Simulation summary

- bare W(110), reaction Hf(NMe2)4 → Hf(NMe2)3* + NMe2* (Hf(NMe2)4 = tetrakis(dimethylamido)hafnium) at a full inhibitor layer of isopropanol (bound by iPrOH → C3H7O* + ½ H2; 4.0 per nm²), less one molecule per cell,, 1.48 nm² cell: optB88-vdW//r²SCAN+rVV10 (remark: not checked against measurements; the inhibitors move aside, over an unknown barrier) apparent activation energy relative to the separated reactants 0.92 eV, energy barrier with respect to the adsorbed state 1.79 eV, transition-state energy difference between the inhibited and uninhibited surfaces (inhibited − uninhibited, each at its best site) 3.88 eV
- C interstitial at the asymmetric Σ27 (1 $\bar{4}$ 1)/($\bar{1}$1 $\bar{4}$ 5) grain boundary in fcc Cu (35.4° misorientation), stability rank 3 (of 65 sites, from the most stable down) by ML interatomic potential, 1.23 solute atoms per nm² of area: RPBE (remark: not checked against measurements) ΔE$_{seg}$ (reference: solute at its most stable site in bulk Cu, negative = favourable) -0.55 eV
- surface reaction CH$_{2}$CC(C)CHCHC_ads → CH$_{2}$CCCHCHC_ads + C$_{ads}$ at the Ni/Si-terminated (111) surface of NiSi: harmonic transition-state theory on rev-vdW-DF2 (remark: this method missed its lab check on barriers; the surface itself rearranges) log10 of the reverse reaction rate per site in s⁻¹ at unit coverages and 300 °C 1.7
- OH-terminated amorphous Ta$_{2}$O$_{5}$ (4.7 OH nm⁻²), reaction [C4H9O3P]H* + Ru(EtCp)2 → [C4H9O3P]Ru(EtCp)* + EtCpH (Ru(EtCp)2 = bis(ethylcyclopentadienyl)ruthenium) at a full inhibitor layer of butylphosphonic acid (bound by BuPO3H2 + OH* → PC4H10O3* + H2O; 4.7 per nm²), in-plane cell area 1.27 nm², pressure of the gas 10 Pa: transition-state theory on optB88-vdW//r²SCAN+rVV10 (remark: not checked against measurements; from a constrained structure, not a true saddle; one patch of a glass that a learned potential made; the slab has a lower form; with estimated vibrations) Arrhenius activation energy E$_{a}$ with the adsorbed state as initial state, T = 250 °C 5.91 eV, lg(k/s⁻¹) for the reaction starting from the adsorbed state, 250 °C -44.8, decadic logarithm of the reaction probability per incident molecule at 250 °C -55.1
- gaseous MoO2FCl⁻, doublet, anion of: chlorofluorodioxomolybdenum: ωB97X-D3(BJ) Mo–O distance (center to ligand) 1.704 Å, Mo-F internuclear distance 1.933 Å, Mo-Cl internuclear distance 2.367 Å, Cl–Mo–F angle 92 degrees, Cl–Mo–O angle 112 degrees, F–Mo–O angle 111 degrees
- amorphous sp²-bonded BN, reaction B-N + NH3 → B-NH2 + H-N of one molecule with one B-N bond, at one 1.47 Å bond picked as typical, with the attacked B bonded to 3 N, and the leaving N to 3 B at angles of 110° and 122° to the bond: r²SCAN on r²SCAN+rVV10 geometries (remark: the same calculation in r2SCAN+rVV10 missed its lab check on reaction energies; the glass is a bond-switching model; other bonds change too; the attacked bond doesn't fully break) overall reaction energy from the free gas molecule and guest-free glass to the product (negative if downhill) 0.84 eV
- hydroxylated MgO(111), with 13.1 bridging OH per nm², N atom (in C6H6N; bonded to H and C, and to 3 Mg of the surface; donating 2 H bonds to O) of the adsorbed product of the step OH* + aniline → NHPh* + H2O, coverage 1.09 per nm²: PBEsol ΔSCF on r²SCAN+rVV10 geometries (remark: the product may have lower forms) N 1s binding energy (referenced to the vacuum level of the adsorbate-free surface, calibrated to one measured line) 400.18 eV
- Ru(0001)-(2×2) with 0.25 ML of O in hcp sites, C atom (in C2H6NSi; bonded to 3 H and N; one of 2 alike) of reacted SiH3(NMe2) (split into C2H7NSi (on Ru) and 2 × H (on Ru)), surface concentration Γ = 0.99 nm⁻²: r²SCAN ΔSCF on r²SCAN+rVV10 geometries (remark: not checked against measurements; other products may be lower) initial-state part of the C 1s shift (relative to C bonded to 3 H and N in gaseous SiH3(NMe2), after adding the adsorbate-free surface's work function) 1.23 eV